Si, beryllium interstitial (Beᵢ), lowest-energy structure taken separately for each charge by hybrid DFT (HSE06) => (+2/+1) charge transition level above the VBM at -1.5% hydrostatic volume change 0.400 eV, (+2/+1) charge transition level above the VBM at +1.5% hydrostatic volume change 0.385 eV, Ev-referenced +2/+1 charge-state transition energy at -2% biaxial strain in the (001) plane, most favourable orientation 0.308 eV, Ev-referenced +2/+1 charge-state transition energy at +2% biaxial strain in the (001) plane, most favourable orientation 0.211 eV, (+2/+1) charge transition level above the VBM at -1% strain under uniaxial stress along [110], most favorable defect orientation 0.293 eV, (+2/+1) charge transition level above the VBM at +1% strain under uniaxial stress along [110], most favorable defect orientation 0.317 eV
the reaction SiCl* → Cl* + Si* on Co/Si-terminated CoSi(100) by optB88-vdW//rev-vdW-DF2 (remark: the same calculation in rev-vdW-DF2 missed its lab check) => energy barrier for the surface reaction from the adsorbed initial state 0.09 eV